compound & space group & theory & remark & top optical phonon [cm-1] \\
\hline
Al3MnRh2 & P4/mmm, #123 & PBEsol & without LO-TO splitting & 409 \\
Nb5Sn & Cmmm & MACE-MPA-0 (machine-learned potential) & without LO-TO splitting & 214 \\
Ti2TaNbC3 & R3m & PBEsol & without LO-TO splitting & 691 \\
HfZrRuCo & F-43m & PET-OMat-S (machine-learned potential) & without LO-TO splitting & 191 \\
TaNbWMo3 & P21/m & PBEsol & without LO-TO splitting & 263 \\
AgCuNiSn & Ama2 & SevenNet-l3i5 (machine-learned potential) & without LO-TO splitting & 218 \\
HfMn4P2 & P42/mnm, #136 & PBEsol & without LO-TO splitting & 486 \\
AgAl3Ti2 & Cmmm, #65 & LDA & without LO-TO splitting & 345 \\
Mo2V & P21/m, #11 & PET-OMAD-S (machine-learned potential) & without LO-TO splitting & 274 \\
CrMoN4V2 & P3m1, #156 & r2SCAN & without LO-TO splitting & 669 \\
Fe6Ni5Pd & Cmmm, #65 & PBEsol & without LO-TO splitting & 294 \\
Ru4Ti3W & R-3m, #166 & PBEsol & without LO-TO splitting & 259 \\
BrCs2N3 & P4/mbm, #127 & MACE-MPA-0 (machine-learned potential) & without LO-TO splitting & 2285 \\
PdSSn & Pca21, #29 & r2SCAN & without LO-TO splitting & 318 \\
Ca4SnZn3 & R-3m, #166 & PET-MAD-S 1.6 (machine-learned potential) & without LO-TO splitting & 186 \\
HfMgSc2 & P4/mmm, #123 & SevenNet-0 (machine-learned potential) & without LO-TO splitting & 164 \\
CaCuRuSi2 & I-4m2, #119 & PBEsol & without LO-TO splitting & 394 \\
Ni8W & I4/mmm, #139 & MEAM (force field) & without LO-TO splitting & 299 \\
Ga2RhSr6 & P-62m, #189 & PBEsol & without LO-TO splitting & 146 \\
GePt2Sr & P63/mmc, #194 & MACE-MPA-0 (machine-learned potential) & without LO-TO splitting & 200 \\
Ba4I5Sb & C2/m, #12 & PET-MAD-S 1.6 (machine-learned potential) & doubtful; without LO-TO splitting & 117 \\
GeHf3Si2Ti3 & P-62m, #189 & PBEsol & without LO-TO splitting & 363 \\
Co6Pd & I4/mmm & PET-OMat-S (machine-learned potential) & without LO-TO splitting & 242 \\
OSbYZn & P4/nmm, #129 & PBEsol & without LO-TO splitting & 459 \\